DFT results

According to r²SCAN, Ge substituting for Al at the Σ3 (111)[1-10] symmetric tilt grain boundary in CsCl-type RuAl (one solute atom per 0.62 nm²) (remark: not checked against measurements) has a segregation energy from a substitutional site in bulk RuAl (negative if bound) (most stable site) of -0.01 eV.